Computed values

Within LDA, frohbergite (FeTe2) (remark: doubtful) is found to have a density of states within about 0.2 eV of the Fermi level of 0.133 states/eV per atom.

Within LAK, Pd6GeSi2 (P-62m, #189) is found to have a density of states within about 0.2 eV of the Fermi level of 0.242 states/eV per atom.

Within PBEsol, Nb2CO (P-6m2) is found to have a density of states within about 0.2 eV of the Fermi level of 0.126 states/eV per atom.

Within BLYP, Cs2HfVBr6 (P-3m1, #164) is found to have a density of states within about 0.2 eV of the Fermi level of 0.359 states/eV per atom, a spin polarisation near the Fermi level of -94.37 % and a largest spin moment on one atom of 1.635 μB.

NiCu (P-6m2, #187) was studied in PBEsol (remark: doubtful), where its density of states within about 0.2 eV of the Fermi level equals 0.822 states/eV per atom and its spin polarisation near the Fermi level equals -15.67 %.

NiRhCl6 (C2, #5) was studied in LDA, where its density of states within about 0.2 eV of the Fermi level equals 0.571 states/eV per atom, its spin polarisation near the Fermi level equals 97.62 % and its largest spin moment on one atom equals 0.699 μB.

Within WC, Ta2TiW2C5 (C2/m, #12) is found to have a density of states within about 0.2 eV of the Fermi level of 0.336 states/eV per atom.

Within WC, NiTeSe (P3m1, #156) (+2% uniaxial strain along [0001], other dimensions held) is found to have a density of states within about 0.2 eV of the Fermi level of 0.487 states/eV per atom and a mean Fermi velocity of 5.388 10⁵ m/s.